Relaxed structures from a DFT study of these cases:
- C on N's site with added H near the interface of pseudomorphic Al0.25Ga0.75N on GaN(0001)
- C on N's site near the interface of pseudomorphic Al0.25Ga0.75N on GaN(0001)

They can include metastable forms and reference structures, such as a clean host or a free molecule. Learned potentials proposed many of the starting structures, and made any amorphous part.

A periodic cell (Al20CGa140N159, charge +2, net moment 1 μB), relaxed in r2SCAN:
320
Lattice="12.7344 0 0 0 11.0283 0 0 0 25.7721" pbc="T T T"
N -0.001 1.81 0.732
N 3.185 1.809 0.668
N 6.366 1.815 0.708
N 9.547 1.809 0.668
N 1.586 4.564 0.727
N 4.78 4.569 0.709
N 7.952 4.569 0.709
N 11.146 4.564 0.727
N -0.001 7.321 0.661
N 3.185 7.322 0.708
N 6.366 7.324 0.668
N 9.546 7.322 0.708
N 1.595 10.076 0.713
N 4.775 10.079 0.707
N 7.957 10.079 0.707
N 11.137 10.076 0.713
Ga 1.605 0.885 1.316
Ga 4.776 0.889 1.319
Ga 7.956 0.889 1.319
Ga 11.127 0.885 1.316
Ga 3.193 3.642 1.312
Ga 6.366 3.648 1.339
Ga 9.538 3.642 1.312
Ga 12.733 3.645 1.344
Ga 1.588 6.415 1.317
Ga 4.782 6.407 1.33
Ga 7.95 6.407 1.33
Ga 11.144 6.415 1.317
Ga 12.733 9.149 1.314
Ga 3.191 9.155 1.331
Ga 6.366 9.154 1.327
Ga 9.54 9.155 1.331
N 1.606 0.863 3.296
N 4.779 0.874 3.281
N 7.953 0.874 3.281
N 11.126 0.863 3.296
N 3.197 3.634 3.278
N 6.366 3.635 3.3
N 9.534 3.634 3.278
N 1.591 6.401 3.285
N 4.778 6.391 3.295
N 7.954 6.391 3.295
N 11.141 6.401 3.285
N 3.195 9.136 3.288
N 6.366 9.145 3.29
N 9.536 9.136 3.288
N 12.733 9.128 3.275
N 12.733 3.623 3.362
Ga 12.733 1.737 3.858
Ga 3.206 1.801 3.899
Ga 6.366 1.796 3.915
Ga 9.526 1.801 3.899
Ga 1.635 4.575 3.868
Ga 4.784 4.557 3.927
Ga 7.948 4.557 3.927
Ga 11.096 4.575 3.868
Ga -0.001 7.3 3.93
Ga 3.19 7.305 3.927
Ga 6.366 7.312 3.928
Ga 9.541 7.305 3.926
Ga 1.597 10.03 3.887
Ga 11.134 10.03 3.887
Ga 4.779 10.066 3.917
Ga 7.953 10.066 3.917
N 1.597 10.004 5.84
N 11.135 10.004 5.84
N 12.733 1.726 5.948
N 3.211 1.805 5.856
N 6.366 1.795 5.875
N 9.521 1.805 5.856
N 1.606 4.544 5.876
N 4.769 4.544 5.893
N 7.963 4.544 5.893
N 11.126 4.544 5.876
N -0.001 7.275 5.896
N 3.174 7.277 5.893
N 6.366 7.303 5.889
N 9.558 7.277 5.893
N 4.771 10.059 5.88
N 7.961 10.059 5.88
Ga 12.733 3.611 6.053
Ga 1.697 0.791 6.412
Ga 11.034 0.791 6.412
Ga 4.793 0.868 6.512
Ga 7.939 0.868 6.512
Ga 3.19 3.626 6.535
Ga 6.366 3.629 6.521
Ga 9.542 3.626 6.535
Ga 4.779 6.382 6.527
Ga 7.953 6.382 6.527
Ga 3.197 9.114 6.512
Ga 6.366 9.143 6.517
Ga 9.535 9.113 6.512
Ga 12.733 9.118 6.503
Ga 1.587 6.376 6.553
Ga 11.145 6.376 6.553
N 1.691 0.758 8.365
N 11.039 0.757 8.365
N 4.776 0.886 8.466
N 7.955 0.886 8.465
Ga 12.732 1.543 8.48
N 3.137 3.642 8.493
N 6.366 3.641 8.48
N 9.595 3.642 8.492
N 1.565 6.321 8.517
N 11.168 6.32 8.516
N 4.774 6.388 8.483
N 7.957 6.388 8.483
N 3.195 9.109 8.47
N 9.536 9.108 8.47
N 12.733 9.119 8.461
N 6.366 9.157 8.471
Ga 3.186 1.8 9.093
Ga 6.366 1.805 9.117
Ga 9.545 1.8 9.093
Ga 4.773 4.565 9.13
Ga 7.958 4.564 9.13
Ga -0.001 7.296 9.148
Ga 3.186 7.289 9.133
Ga 6.366 7.324 9.12
Ga 9.546 7.288 9.133
Ga 1.608 10.007 9.098
Ga 11.123 10.007 9.098
Ga 4.776 10.075 9.107
Ga 7.956 10.075 9.107
Ga 1.602 4.537 9.306
Ga 11.129 4.537 9.305
C 0 3.08 9.547
N 0 2.284 10.826
N 3.191 1.895 11.039
N 9.541 1.895 11.039
N 1.572 10.187 11.042
N 11.16 10.187 11.042
N 6.366 1.864 11.067
N 4.776 4.627 11.077
N 7.957 4.627 11.077
N -0.001 7.407 11.092
N 3.191 7.41 11.079
N 6.366 7.378 11.067
N 9.541 7.41 11.079
N 4.779 10.145 11.058
N 7.953 10.145 11.058
N 1.645 4.715 11.22
N 11.088 4.715 11.22
Ga 1.607 1.012 11.637
Ga 11.125 1.011 11.636
Ga 4.778 0.948 11.711
Ga 7.954 0.948 11.711
Ga 6.366 3.705 11.712
Ga 4.778 6.47 11.728
Ga 7.954 6.47 11.728
Ga 6.366 9.216 11.713
Ga -0.001 9.251 11.718
Ga 3.188 9.251 11.704
Ga 9.544 9.251 11.704
Ga 3.21 3.721 11.768
Ga 9.523 3.72 11.768
Ga 1.612 6.548 11.782
Ga 11.12 6.547 11.782
Ga 0 3.92 11.869
N 1.595 1.013 13.596
N 11.137 1.013 13.596
N 3.177 9.247 13.641
N 9.554 9.247 13.641
N 4.738 0.979 13.661
N 7.994 0.979 13.661
N 3.189 3.684 13.704
N 6.366 3.716 13.651
N 9.543 3.684 13.704
N -0.001 3.758 13.749
N 1.562 6.522 13.72
N 4.803 6.493 13.679
N 7.929 6.493 13.679
N 11.17 6.522 13.72
N -0.001 9.211 13.665
N 6.366 9.194 13.666
Ga -0.001 1.899 14.305
Al 3.179 1.881 14.276
Ga 6.366 1.878 14.295
Al 9.554 1.881 14.276
Ga 4.785 4.638 14.315
Ga 7.948 4.638 14.315
Ga 1.616 4.665 14.345
Ga 11.116 4.665 14.345
Al -0.001 7.416 14.317
Ga 3.193 7.413 14.316
Al 6.366 7.393 14.287
Ga 9.54 7.413 14.316
Ga 1.586 10.172 14.276
Ga 4.777 10.153 14.294
Ga 7.955 10.153 14.294
Ga 11.146 10.172 14.276
N -0.001 1.909 16.246
N 3.176 1.866 16.163
N 6.366 1.905 16.243
N 9.557 1.866 16.163
N -0.001 7.396 16.197
N 6.366 7.385 16.174
N 1.622 10.137 16.228
N 4.745 10.125 16.242
N 7.988 10.125 16.241
N 11.11 10.137 16.228
N 1.567 4.619 16.279
N 4.808 4.61 16.259
N 7.925 4.61 16.258
N 11.165 4.62 16.279
N 3.188 7.429 16.259
N 9.545 7.429 16.259
Ga 1.596 0.957 16.864
Ga 4.767 0.953 16.854
Ga 7.966 0.953 16.854
Ga 11.136 0.957 16.864
Al -0.001 3.713 16.862
Ga 3.187 3.696 16.867
Al 6.366 3.705 16.86
Ga 9.545 3.696 16.867
Ga 1.588 6.481 16.876
Ga 4.783 6.471 16.866
Ga 7.949 6.47 16.866
Ga 11.144 6.481 16.876
Ga -0.001 9.23 16.858
Al 3.182 9.23 16.851
Ga 6.366 9.214 16.857
Al 9.55 9.23 16.851
N 6.366 3.694 18.745
N 12.733 3.695 18.748
N 3.179 9.214 18.739
N 9.552 9.214 18.739
N 1.623 0.959 18.812
N 4.74 0.958 18.806
N 7.992 0.958 18.806
N 11.109 0.959 18.812
N 3.184 3.654 18.816
N 9.548 3.654 18.816
N 1.559 6.475 18.823
N 4.807 6.472 18.815
N 7.925 6.472 18.815
N 11.173 6.475 18.823
N 6.366 9.171 18.808
N 12.733 9.178 18.809
Ga -0.001 1.864 19.422
Al 3.183 1.855 19.419
Ga 6.366 1.861 19.415
Al 9.549 1.854 19.419
Ga 1.586 4.61 19.42
Ga 4.78 4.609 19.42
Ga 7.952 4.609 19.42
Ga 11.146 4.61 19.42
Al -0.001 7.375 19.42
Ga 3.184 7.381 19.419
Al 6.366 7.37 19.416
Ga 9.548 7.381 19.419
Ga 1.596 10.127 19.421
Ga 4.769 10.125 19.414
Ga 7.963 10.125 19.414
Ga 11.136 10.126 19.421
N 3.182 1.841 21.307
N 9.55 1.841 21.307
N -0.001 7.358 21.308
N 6.366 7.356 21.303
N -0.001 1.879 21.378
N 6.366 1.878 21.371
N 1.557 4.579 21.377
N 4.806 4.58 21.375
N 7.925 4.579 21.375
N 11.175 4.579 21.377
N 3.183 7.395 21.375
N 9.549 7.395 21.375
N 1.623 10.095 21.376
N 4.741 10.094 21.37
N 7.991 10.094 21.37
N 11.108 10.095 21.376
Ga 1.597 0.925 21.977
Ga 4.769 0.924 21.972
Ga 7.963 0.924 21.972
Ga 11.135 0.925 21.977
Ga 3.182 3.671 21.976
Al 6.366 3.677 21.973
Ga 9.55 3.671 21.976
Al 12.733 3.678 21.979
Ga 1.585 6.439 21.973
Ga 4.782 6.44 21.972
Ga 7.95 6.44 21.972
Ga 11.147 6.439 21.973
Ga -0.001 9.187 21.975
Al 3.183 9.193 21.974
Ga 6.366 9.185 21.971
Al 9.549 9.193 21.974
N 1.624 0.927 23.939
N 4.74 0.927 23.931
N 7.992 0.927 23.931
N 11.108 0.927 23.938
N 3.182 3.624 23.937
N 9.55 3.624 23.937
N 6.366 3.664 23.866
N 12.733 3.663 23.877
N 1.557 6.438 23.934
N 4.81 6.442 23.93
N 7.922 6.441 23.93
N 11.175 6.439 23.934
N 6.366 9.137 23.928
N 12.733 9.137 23.934
N 3.183 9.178 23.868
N 9.549 9.178 23.868
Ga -0.001 1.828 24.531
Al 3.185 1.823 24.534
Ga 6.366 1.83 24.523
Al 9.547 1.823 24.534
Ga 1.587 4.579 24.529
Ga 4.781 4.582 24.523
Ga 7.951 4.582 24.523
Ga 11.145 4.579 24.529
Al -0.001 7.336 24.53
Ga 3.185 7.342 24.522
Al 6.366 7.339 24.536
Ga 9.547 7.342 24.522
Ga 1.596 10.091 24.524
Ga 4.773 10.093 24.522
Ga 7.959 10.093 24.522
Ga 11.136 10.091 24.524

A periodic cell (Al20CGa140N159, charge +1, net moment 2 μB), relaxed in HSE06:
320
Lattice="12.7344 0 0 0 11.0283 0 0 0 25.7721" pbc="T T T"
N 3.179 1.835 0.668
N 6.361 1.837 0.712
N 9.543 1.833 0.665
N 12.729 1.834 0.713
N 1.584 4.59 0.714
N 4.771 4.59 0.714
N 7.949 4.59 0.711
N 11.138 4.59 0.713
N 3.178 7.349 0.714
N 6.361 7.348 0.668
N 12.731 7.347 0.668
N 9.544 7.35 0.711
N 1.589 10.102 0.711
N 4.768 10.104 0.713
N 7.955 10.104 0.711
N 11.135 10.101 0.71
Ga 1.594 0.915 1.324
Ga 4.766 0.917 1.33
Ga 7.956 0.917 1.328
Ga 11.128 0.914 1.321
Ga 3.178 3.667 1.329
Ga 6.36 3.672 1.343
Ga 9.541 3.665 1.323
Ga 12.728 3.671 1.337
Ga 1.582 6.432 1.329
Ga 4.775 6.432 1.332
Ga 7.947 6.432 1.329
Ga 11.141 6.434 1.325
Ga 3.179 9.185 1.344
Ga 6.361 9.181 1.33
Ga 9.544 9.186 1.341
Ga 12.73 9.18 1.328
N 1.592 0.911 3.287
N 4.766 0.916 3.292
N 7.951 0.914 3.29
N 11.127 0.909 3.283
N 3.174 3.67 3.296
N 6.356 3.671 3.3
N 9.536 3.666 3.285
N 12.724 3.667 3.301
N 1.584 6.427 3.297
N 4.771 6.429 3.294
N 7.949 6.429 3.291
N 11.138 6.433 3.289
N 3.179 9.183 3.301
N 6.36 9.183 3.292
N 9.542 9.184 3.298
N 12.729 9.181 3.291
Ga 3.179 1.833 3.926
Ga 6.359 1.832 3.923
Ga 9.54 1.83 3.92
Ga 12.725 1.816 3.891
Ga 1.583 4.589 3.911
Ga 4.767 4.592 3.926
Ga 7.947 4.591 3.919
Ga 11.123 4.593 3.894
Ga 3.18 7.345 3.926
Ga 6.36 7.349 3.926
Ga 9.541 7.346 3.919
Ga 12.729 7.347 3.926
Ga 1.587 10.101 3.92
Ga 4.771 10.105 3.923
Ga 7.95 10.105 3.921
Ga 11.135 10.099 3.917
N 3.176 1.837 5.889
N 6.36 1.834 5.884
N 9.543 1.832 5.883
N 12.722 1.804 5.855
N 1.574 4.584 5.899
N 4.763 4.592 5.888
N 7.947 4.592 5.882
N 11.116 4.593 5.863
N 3.177 7.344 5.888
N 6.362 7.349 5.887
N 9.545 7.344 5.883
N 12.732 7.344 5.889
N 1.587 10.101 5.883
N 4.771 10.107 5.884
N 7.953 10.105 5.883
N 11.136 10.095 5.88
Ga 12.689 3.638 6.416
Ga 1.59 0.91 6.499
Ga 4.771 0.915 6.518
Ga 7.948 0.913 6.514
Ga 11.127 0.9 6.5
Ga 3.178 3.671 6.528
Ga 6.356 3.671 6.514
Ga 9.531 3.669 6.503
Ga 1.588 6.431 6.528
Ga 4.772 6.431 6.521
Ga 7.951 6.429 6.514
Ga 11.137 6.431 6.501
Ga 3.182 9.186 6.514
Ga 6.362 9.188 6.517
Ga 9.542 9.183 6.51
Ga 12.73 9.185 6.514
N 1.596 0.922 8.465
N 4.772 0.924 8.476
N 7.956 0.919 8.474
N 11.127 0.902 8.465
C 0.066 3.71 8.464
N 3.199 3.684 8.486
N 6.368 3.674 8.476
N 9.542 3.672 8.469
N 4.781 6.438 8.48
N 7.961 6.431 8.475
N 11.149 6.438 8.468
N 1.611 6.458 8.486
N 0 9.191 8.476
N 3.189 9.202 8.476
N 6.367 9.193 8.476
N 9.546 9.186 8.473
Ga 12.721 1.721 9.131
Ga 3.191 1.848 9.12
Ga 6.365 1.837 9.117
Ga 9.54 1.831 9.115
Ga 4.789 4.606 9.125
Ga 7.94 4.601 9.119
Ga 11.039 4.651 9.148
Ga 0.013 7.357 9.121
Ga 3.203 7.369 9.124
Ga 6.369 7.359 9.115
Ga 9.534 7.361 9.119
Ga 1.596 10.094 9.118
Ga 4.782 10.118 9.117
Ga 7.953 10.112 9.116
Ga 11.135 10.086 9.118
Ga 1.655 4.645 9.182
N 0.002 1.843 11.06
N 3.189 1.847 11.069
N 6.372 1.84 11.071
N 9.553 1.841 11.063
N 1.623 4.618 11.117
N 4.785 4.604 11.077
N 7.97 4.6 11.07
N 11.146 4.601 11.071
N 0.008 7.358 11.07
N 3.194 7.362 11.077
N 6.375 7.356 11.067
N 9.558 7.351 11.069
N 1.593 10.119 11.069
N 4.784 10.118 11.072
N 7.961 10.113 11.07
N 11.149 10.115 11.069
Ga 1.611 0.924 11.72
Ga 4.78 0.924 11.718
Ga 7.959 0.92 11.716
Ga 11.131 0.921 11.72
Ga 0.021 3.69 11.704
Ga 3.206 3.679 11.736
Ga 6.374 3.678 11.709
Ga 9.546 3.668 11.724
Ga 4.786 6.442 11.721
Ga 7.961 6.438 11.719
Ga 1.605 6.457 11.738
Ga 11.154 6.453 11.725
Ga 0.005 9.196 11.719
Ga 3.193 9.2 11.708
Ga 6.371 9.192 11.716
Ga 9.552 9.195 11.706
N 0.005 3.68 13.643
N 9.555 9.193 13.647
N 1.624 0.943 13.67
N 4.749 0.941 13.673
N 7.994 0.94 13.671
N 11.117 0.942 13.669
N 3.193 3.645 13.685
N 9.557 3.645 13.672
N 6.374 3.68 13.65
N 1.567 6.461 13.686
N 4.81 6.456 13.676
N 7.934 6.454 13.672
N 11.178 6.454 13.673
N 0.003 9.161 13.672
N 3.187 9.198 13.65
N 6.371 9.159 13.672
Ga 0.004 1.846 14.297
Al 3.19 1.841 14.286
Ga 6.371 1.843 14.296
Al 9.553 1.841 14.282
Ga 1.597 4.6 14.297
Ga 4.785 4.6 14.301
Ga 7.961 4.599 14.298
Ga 11.15 4.597 14.297
Al 0.005 7.359 14.287
Ga 3.192 7.362 14.302
Al 6.372 7.357 14.282
Ga 9.553 7.358 14.297
Ga 1.597 10.113 14.297
Ga 4.779 10.113 14.297
Ga 7.964 10.112 14.295
Ga 11.144 10.111 14.296
N 3.186 1.839 16.174
N 9.554 1.841 16.171
N 0.002 1.876 16.246
N 6.37 1.875 16.247
N 1.564 4.58 16.247
N 7.933 4.58 16.247
N 11.176 4.58 16.246
N 0.001 7.356 16.175
N 6.371 7.355 16.172
N 9.554 7.39 16.247
N 1.624 10.095 16.247
N 4.748 10.094 16.248
N 7.992 10.094 16.246
N 11.114 10.095 16.246
N 4.81 4.581 16.251
N 3.188 7.391 16.251
Ga 1.601 0.926 16.857
Ga 4.771 0.925 16.856
Ga 7.968 0.925 16.855
Ga 11.137 0.926 16.856
Al 0.003 3.679 16.852
Ga 3.186 3.67 16.855
Al 6.37 3.678 16.852
Ga 9.554 3.67 16.856
Ga 1.587 6.44 16.856
Ga 4.787 6.441 16.857
Ga 7.954 6.44 16.856
Ga 11.152 6.44 16.857
Ga 0.002 9.185 16.857
Al 3.186 9.194 16.852
Ga 6.37 9.184 16.855
Al 9.553 9.193 16.85
N 0 3.677 18.74
N 6.368 3.677 18.741
N 3.184 9.192 18.741
N 9.551 9.191 18.739
N 1.624 0.939 18.809
N 4.744 0.939 18.809
N 7.992 0.939 18.808
N 11.111 0.939 18.808
N 3.184 3.64 18.809
N 9.552 3.639 18.808
N 1.56 6.453 18.809
N 4.809 6.453 18.81
N 7.927 6.453 18.809
N 11.175 6.452 18.809
N 0 9.154 18.809
N 6.368 9.154 18.808
Ga 0 1.847 19.415
Al 3.184 1.839 19.413
Ga 6.368 1.847 19.414
Al 9.551 1.839 19.413
Ga 1.585 4.592 19.415
Ga 4.783 4.592 19.415
Ga 7.953 4.592 19.415
Ga 11.15 4.592 19.415
Al 0 7.353 19.413
Ga 3.184 7.361 19.415
Al 6.368 7.353 19.413
Ga 9.551 7.361 19.414
Ga 1.599 10.106 19.415
Ga 4.769 10.106 19.415
Ga 7.966 10.106 19.414
Ga 11.136 10.106 19.415
N 3.182 1.837 21.302
N 9.549 1.837 21.302
N -0.001 7.351 21.302
N 6.366 7.352 21.302
N 6.366 1.874 21.371
N 12.733 1.874 21.372
N 1.558 4.575 21.372
N 4.806 4.576 21.371
N 7.925 4.576 21.371
N 11.173 4.576 21.372
N 3.182 7.389 21.371
N 9.55 7.388 21.371
N 1.623 10.09 21.372
N 4.742 10.09 21.371
N 7.99 10.09 21.37
N 11.109 10.09 21.371
Ga 1.598 0.922 21.973
Ga 4.766 0.922 21.973
Ga 7.964 0.922 21.972
Ga 11.133 0.922 21.973
Ga 3.182 3.667 21.973
Al 6.365 3.675 21.974
Ga 9.549 3.667 21.973
Al 12.733 3.675 21.975
Ga 1.583 6.437 21.973
Ga 4.781 6.437 21.973
Ga 7.949 6.437 21.973
Ga 11.148 6.437 21.973
Al 3.182 9.189 21.974
Ga 6.365 9.181 21.973
Al 9.549 9.189 21.973
Ga 12.733 9.18 21.972
N 1.623 0.936 23.931
N 4.737 0.936 23.93
N 7.989 0.936 23.929
N 11.105 0.936 23.93
N 3.18 3.634 23.931
N 9.546 3.634 23.93
N 6.362 3.674 23.868
N 12.731 3.673 23.869
N 1.554 6.45 23.931
N 4.806 6.45 23.931
N 7.921 6.45 23.93
N 11.173 6.45 23.931
N 6.363 9.148 23.93
N 12.731 9.148 23.93
N 3.18 9.187 23.868
N 9.546 9.188 23.867
Al 3.181 1.836 24.537
Ga 6.363 1.84 24.528
Al 9.546 1.835 24.535
Ga 12.731 1.839 24.527
Ga 1.584 4.59 24.528
Ga 4.776 4.59 24.529
Ga 7.949 4.59 24.527
Ga 11.142 4.59 24.527
Al 6.363 7.35 24.538
Al 12.731 7.349 24.537
Ga 3.18 7.354 24.529
Ga 9.546 7.354 24.527
Ga 1.593 10.103 24.527
Ga 4.768 10.104 24.529
Ga 7.959 10.104 24.527
Ga 11.134 10.102 24.526

A periodic cell (Al20CGa140N159, charge +1), relaxed in HSE06:
320
Lattice="12.7344 0 0 0 11.0283 0 0 0 25.7721" pbc="T T T"
N 3.184 1.838 0.664
N 6.366 1.841 0.712
N 9.548 1.837 0.664
N 12.733 1.839 0.709
N 1.591 4.596 0.708
N 4.778 4.596 0.71
N 7.955 4.595 0.711
N 11.142 4.595 0.71
N -0.001 7.354 0.664
N 3.185 7.357 0.71
N 6.367 7.353 0.669
N 9.549 7.355 0.711
N 1.593 10.108 0.71
N 4.773 10.109 0.713
N 7.96 10.108 0.713
N 11.139 10.106 0.71
Ga 1.597 0.922 1.323
Ga 4.769 0.922 1.329
Ga 7.961 0.921 1.329
Ga 11.134 0.92 1.322
Ga 0 3.677 1.331
Ga 3.185 3.671 1.322
Ga 6.366 3.676 1.342
Ga 9.548 3.669 1.323
Ga 1.588 6.44 1.321
Ga 4.78 6.437 1.329
Ga 7.954 6.436 1.329
Ga 11.147 6.438 1.323
Ga -0.001 9.186 1.328
Ga 3.183 9.192 1.342
Ga 6.366 9.185 1.33
Ga 9.549 9.19 1.342
N 1.594 0.92 3.285
N 4.771 0.922 3.292
N 7.957 0.919 3.292
N 11.134 0.917 3.283
N 0.001 3.677 3.288
N 3.188 3.674 3.282
N 6.366 3.676 3.3
N 9.546 3.671 3.286
N 1.591 6.443 3.281
N 4.777 6.436 3.291
N 7.957 6.434 3.293
N 11.145 6.438 3.286
N -0.001 9.19 3.292
N 3.182 9.194 3.3
N 6.365 9.189 3.293
N 9.549 9.189 3.301
Ga 3.181 1.841 3.921
Ga 6.364 1.837 3.921
Ga 9.548 1.835 3.921
Ga 12.729 1.834 3.898
Ga 1.599 4.604 3.896
Ga 4.774 4.598 3.919
Ga 7.959 4.595 3.918
Ga 11.139 4.596 3.894
Ga 9.551 7.35 3.918
Ga 0.003 7.354 3.92
Ga 3.184 7.356 3.92
Ga 6.367 7.353 3.924
Ga 1.59 10.113 3.92
Ga 4.775 10.112 3.922
Ga 7.956 10.109 3.921
Ga 11.142 10.109 3.919
N 1.607 4.611 5.845
N 3.177 1.844 5.886
N 6.364 1.837 5.885
N 9.548 1.834 5.886
N 12.725 1.826 5.853
N 4.776 4.599 5.884
N 7.96 4.592 5.885
N 11.132 4.597 5.854
N 9.555 7.345 5.887
N 0.003 7.351 5.886
N 3.188 7.361 5.883
N 6.371 7.353 5.887
N 1.588 10.116 5.888
N 4.776 10.114 5.885
N 7.959 10.106 5.886
N 11.141 10.106 5.883
Ga 1.579 0.931 6.504
Ga 4.769 0.923 6.514
Ga 7.953 0.915 6.513
Ga 11.14 0.914 6.513
Ga 0.007 3.683 6.463
Ga 3.177 3.685 6.505
Ga 6.364 3.674 6.51
Ga 9.552 3.67 6.499
Ga 1.601 6.435 6.511
Ga 4.776 6.438 6.514
Ga 7.959 6.43 6.511
Ga 11.15 6.425 6.497
Ga 3.184 9.199 6.514
Ga 6.365 9.192 6.515
Ga 9.55 9.186 6.511
Ga 12.733 9.191 6.513
C 0.083 3.641 8.427
N 4.758 0.93 8.476
N 7.943 0.91 8.475
N 11.109 0.881 8.477
N 1.562 0.952 8.473
N 3.185 3.687 8.471
N 6.361 3.673 8.475
N 9.548 3.659 8.47
N 4.779 6.444 8.475
N 7.963 6.422 8.475
N 11.168 6.399 8.47
N 1.618 6.47 8.475
N 3.179 9.22 8.477
N 6.361 9.192 8.475
N 9.546 9.166 8.476
N 12.727 9.188 8.476
Ga 6.354 1.834 9.118
Ga 9.53 1.811 9.12
Ga 3.168 1.853 9.12
Ga 4.774 4.613 9.121
Ga 7.934 4.596 9.123
Ga 1.609 4.651 9.146
Ga 9.536 7.344 9.124
Ga 0.018 7.354 9.12
Ga 3.196 7.379 9.12
Ga 6.367 7.358 9.116
Ga 1.575 10.112 9.122
Ga 4.774 10.123 9.118
Ga 7.949 10.102 9.117
Ga 11.129 10.084 9.124
Ga 12.656 1.8 9.167
Ga 11.04 4.616 9.179
N 3.176 1.842 11.068
N 6.363 1.834 11.071
N 9.545 1.829 11.069
N 12.719 1.816 11.104
N 1.608 4.612 11.098
N 4.776 4.6 11.071
N 7.965 4.59 11.07
N 11.136 4.589 11.086
N 6.373 7.35 11.065
N 9.556 7.337 11.069
N 0.004 7.351 11.068
N 3.19 7.358 11.073
N 1.586 10.112 11.071
N 4.779 10.114 11.071
N 7.957 10.104 11.07
N 11.14 10.101 11.076
Ga 1.596 0.917 11.728
Ga 4.769 0.921 11.718
Ga 7.952 0.912 11.72
Ga 11.126 0.905 11.739
Ga 0.02 3.668 11.71
Ga 3.191 3.676 11.727
Ga 6.364 3.671 11.708
Ga 9.538 3.652 11.735
Ga 1.601 6.446 11.733
Ga 4.78 6.437 11.719
Ga 7.957 6.429 11.721
Ga 11.156 6.445 11.731
Ga -0.001 9.189 11.723
Ga 3.187 9.196 11.708
Ga 6.365 9.187 11.717
Ga 9.547 9.184 11.71
N 0.001 3.674 13.649
N 6.368 3.675 13.649
N 3.183 9.192 13.649
N 9.549 9.184 13.65
N 1.622 0.935 13.679
N 4.744 0.936 13.672
N 7.986 0.933 13.673
N 11.106 0.93 13.686
N 3.187 3.64 13.678
N 9.55 3.636 13.679
N 4.806 6.45 13.673
N 7.93 6.447 13.672
N 11.175 6.447 13.676
N 1.564 6.454 13.682
N -0.001 9.154 13.675
N 6.366 9.153 13.672
Al 3.184 1.837 14.286
Ga 6.365 1.838 14.297
Al 9.546 1.831 14.291
Ga 12.733 1.837 14.3
Ga 1.593 4.595 14.299
Ga 4.779 4.595 14.299
Ga 7.955 4.592 14.301
Ga 11.146 4.59 14.301
Al 0.003 7.353 14.289
Ga 3.187 7.357 14.3
Al 6.367 7.351 14.282
Ga 9.549 7.351 14.301
Ga 1.594 10.107 14.301
Ga 4.774 10.108 14.297
Ga 7.958 10.105 14.298
Ga 11.139 10.102 14.303
N 3.183 1.837 16.175
N 9.549 1.836 16.177
N -0.001 1.871 16.249
N 6.367 1.872 16.248
N 1.561 4.577 16.249
N 4.806 4.577 16.249
N 7.929 4.576 16.249
N 11.173 4.576 16.249
N -0.001 7.351 16.177
N 3.185 7.387 16.25
N 6.368 7.351 16.172
N 9.551 7.384 16.249
N 1.621 10.09 16.25
N 4.745 10.091 16.247
N 7.989 10.09 16.248
N 11.111 10.088 16.251
Ga 1.599 0.922 16.857
Ga 4.768 0.922 16.857
Ga 7.964 0.921 16.858
Ga 11.134 0.921 16.858
Al 0 3.674 16.853
Ga 3.184 3.667 16.857
Al 6.367 3.674 16.853
Ga 9.55 3.666 16.858
Ga 1.586 6.436 16.857
Ga 4.784 6.437 16.857
Ga 7.951 6.436 16.857
Ga 11.15 6.436 16.858
Ga 0 9.18 16.859
Al 3.184 9.19 16.853
Ga 6.366 9.18 16.856
Al 9.55 9.188 16.853
N -0.001 3.675 18.741
N 6.367 3.675 18.741
N 3.183 9.19 18.741
N 9.55 9.189 18.741
N 1.623 0.937 18.809
N 4.743 0.937 18.809
N 7.99 0.936 18.81
N 11.109 0.936 18.81
N 3.183 3.638 18.809
N 9.55 3.638 18.81
N 1.559 6.451 18.809
N 4.808 6.451 18.809
N 7.926 6.45 18.809
N 11.174 6.451 18.81
N -0.001 9.152 18.811
N 6.367 9.152 18.808
Ga -0.001 1.845 19.415
Al 3.183 1.837 19.413
Ga 6.367 1.845 19.416
Al 9.55 1.837 19.414
Ga 1.585 4.59 19.415
Ga 4.782 4.59 19.415
Ga 7.951 4.59 19.416
Ga 11.149 4.59 19.416
Al 0 7.351 19.414
Ga 3.184 7.359 19.415
Al 6.367 7.352 19.414
Ga 9.55 7.359 19.416
Ga 1.599 10.105 19.415
Ga 4.768 10.104 19.415
Ga 7.965 10.104 19.416
Ga 11.135 10.104 19.415
N 3.184 1.838 21.301
N 9.55 1.837 21.302
N 0 7.352 21.302
N 6.367 7.352 21.302
N -0.001 1.875 21.371
N 6.367 1.875 21.371
N 1.559 4.576 21.371
N 4.808 4.576 21.371
N 7.926 4.576 21.371
N 11.174 4.576 21.371
N 3.184 7.389 21.371
N 9.55 7.389 21.371
N 1.624 10.09 21.371
N 4.743 10.09 21.371
N 7.99 10.09 21.371
N 11.109 10.09 21.371
Ga 1.599 0.923 21.972
Ga 4.768 0.923 21.973
Ga 7.965 0.923 21.973
Ga 11.134 0.923 21.972
Al -0.001 3.676 21.974
Ga 3.184 3.667 21.972
Al 6.367 3.675 21.974
Ga 9.55 3.667 21.973
Ga 1.584 6.437 21.972
Ga 4.783 6.437 21.972
Ga 7.951 6.437 21.973
Ga 11.149 6.437 21.973
Ga -0.001 9.181 21.972
Al 3.183 9.19 21.974
Ga 6.367 9.181 21.974
Al 9.55 9.19 21.974
N 1.625 0.939 23.929
N 4.741 0.938 23.93
N 7.991 0.938 23.93
N 11.107 0.938 23.929
N 3.184 3.637 23.929
N 9.549 3.636 23.93
N -0.001 3.676 23.867
N 6.367 3.676 23.867
N 1.558 6.454 23.929
N 4.81 6.453 23.929
N 7.924 6.453 23.93
N 11.176 6.453 23.929
N -0.001 9.151 23.928
N 3.183 9.191 23.867
N 6.366 9.151 23.931
N 9.549 9.19 23.868
Ga -0.001 1.842 24.525
Al 3.184 1.838 24.535
Ga 6.366 1.843 24.528
Al 9.549 1.837 24.535
Ga 1.588 4.593 24.524
Ga 4.78 4.593 24.526
Ga 7.953 4.593 24.527
Ga 11.145 4.593 24.525
Al 0 7.353 24.535
Ga 3.184 7.358 24.526
Al 6.367 7.352 24.538
Ga 9.55 7.357 24.527
Ga 1.596 10.106 24.526
Ga 4.771 10.107 24.528
Ga 7.962 10.107 24.529
Ga 11.137 10.106 24.526
